Calculated properties

- double perovskite strontium magnesium tungstate(100) (space group I4/m), film 11.3 angstroms in thickness: PBE average nearest-neighbor distance 2.018 Å, film thickness measured between the outermost atomic centers 11.14 Å, closest atom–atom distance 1.803 Å
- WTiSi2(100) (space group Imm2), film 7.7 angstroms in thickness: PBEsol average nearest-neighbor distance 2.513 Å, film thickness measured between the outermost atomic centers 6.062 Å, closest atom–atom distance 2.446 Å
- CaPtGa(010) (space group Pnma), film 4.4 angstroms in thickness: r²SCAN average nearest-neighbor distance 2.572 Å, film thickness measured between the outermost atomic centers 2.572 Å, closest atom–atom distance 2.412 Å
- VFeCoAl(110) (space group F-43m), film 7.9 angstroms in thickness: LDA average nearest-neighbor distance 2.317 Å, film thickness measured between the outermost atomic centers 6.393 Å, closest atom–atom distance 2.227 Å
- CoPtSi2(010) (space group Pmc2_1), film 17.7 angstroms in thickness: r²SCAN average nearest-neighbor distance 2.278 Å, film thickness measured between the outermost atomic centers 16.45 Å, closest atom–atom distance 2.243 Å
- TiBrCl(100) (space group P4/nmm), film 4.4 angstroms in thickness: LDA average nearest-neighbor distance 2.501 Å, film thickness measured between the outermost atomic centers 2.755 Å, closest atom–atom distance 2.458 Å
- α-PbF2 (space group Pnma), (010) surface, 7.8 Å film: PBE average nearest-neighbor distance 2.359 Å, film thickness measured between the outermost atomic centers 6.383 Å, closest atom–atom distance 2.297 Å
- LaYTe6 (space group Amm2), 2D slab, number of layers: 1: PBE+D3(BJ) average nearest-neighbor distance 3.128 Å, distance between the outermost atomic planes 9.261 Å, lattice constant a 4.330 Å
- TaWMo2(110) (space group Fm-3m), film 6.8 angstroms in thickness: PBE average nearest-neighbor distance 2.708 Å, film thickness measured between the outermost atomic centers 4.495 Å, closest atom–atom distance 2.668 Å
- silica, (110)-oriented film, thickness of about 12 Å, with substitution of the outermost O by S: PBEsol average nearest-neighbor distance 1.789 Å, distance between the outermost atomic planes 12.53 Å, distance from a substituted site to the nearest host atom in the film 2.094 Å
- ScCu2N2Cl (space group P-6m2), (11-20) surface, 6.3 Å film: r²SCAN average nearest-neighbor distance 1.997 Å, film thickness measured between the outermost atomic centers 6.155 Å, closest atom–atom distance 1.889 Å
- GeCr2SiTe6 (space group R3), 2D slab, 4-layer slab: PBE+D3(BJ) average nearest-neighbor distance 2.554 Å, distance between the outermost atomic planes 23.37 Å, average layer spacing d_avg 6.644 Å
- InSbTe3 (space group R3m), 2D slab, 2-layer slab: PBE+D3(BJ) average nearest-neighbor distance 2.980 Å, distance between the outermost atomic planes 16.92 Å, average layer spacing d_avg 9.814 Å
- alpha-zinc chloride(110), film 7.8 angstroms in thickness: PBEsol average nearest-neighbor distance 2.200 Å, film thickness measured between the outermost atomic centers 7.166 Å, closest atom–atom distance 2.096 Å
- NaTiAsCl(11-20) (space group R3m), film 7.0 angstroms in thickness: LDA average nearest-neighbor distance 2.565 Å, film thickness measured between the outermost atomic centers 7.248 Å, closest atom–atom distance 2.438 Å
- GaAs (space group R-3m), (0001) surface, 20.0 Å film: r²SCAN average nearest-neighbor distance 2.464 Å, film thickness measured between the outermost atomic centers 17.60 Å, closest atom–atom distance 2.459 Å
- WGeSi(110) (space group I4mm), film 7.0 angstroms in thickness: PBE average nearest-neighbor distance 2.552 Å, film thickness measured between the outermost atomic centers 5.126 Å, closest atom–atom distance 2.498 Å
- sodium tantalate(100) (space group Cmcm), film 14.4 angstroms in thickness: PBE average nearest-neighbor distance 1.980 Å, film thickness measured between the outermost atomic centers 13.51 Å, closest atom–atom distance 1.797 Å
- NiAgCu2 (space group P21/m), (010) surface, 5.3 Å film: PBEsol average nearest-neighbor distance 2.435 Å, film thickness measured between the outermost atomic centers 4.333 Å, closest atom–atom distance 2.349 Å
- orthorhombic perovskite calcium manganite(100), film 5.4 angstroms in thickness: PBE (remark: not the ground state) average nearest-neighbor distance 1.902 Å, film thickness measured between the outermost atomic centers 4.605 Å, closest atom–atom distance 1.736 Å
- FePtNi2(110) (space group Pmmm), film 4.2 angstroms in thickness: PBEsol average nearest-neighbor distance 2.437 Å, film thickness measured between the outermost atomic centers 2.192 Å, closest atom–atom distance 2.404 Å
- FeNiB2(010) (space group Pmc2_1), film 3.9 angstroms in thickness: PBEsol average nearest-neighbor distance 1.858 Å, film thickness measured between the outermost atomic centers 2.726 Å, closest atom–atom distance 1.706 Å
- PtNiSi2, (010)-oriented film, roughly 12 angstroms thick, using the ordered phase's crystallographic axes, outermost platinum atoms replaced by cobalt: PBEsol average nearest-neighbor distance 2.259 Å, distance between the outermost atomic planes 9.659 Å, distance from a substituted site to the nearest host atom in the film 2.208 Å
- Sr3CaCd4Br16, 2D slab: PBE average nearest-neighbor distance 2.864 Å, distance between the outermost atomic planes 3.263 Å, lattice constant a 14.79 Å, unit cell dimension b 17.11 Å, mean Ca–neighbor distance (6 nearest neighbors) 2.928 Å, mean Sr–neighbor distance (6 nearest neighbors) 3.056 Å